Calculations on monoclinic TiWSe4 (P2/m) with r2SCAN+rVV10 yield a K_0 of 43 GPa.